First-principles data

Formula  Space group  Case  Theory  Valence band maximum below the vacuum level [eV]
orthorhombic RbAuCdS2  Pcca, orthorhombic  (001)-oriented surface, 10.4 Å film  vdW-DF3-opt1  3.93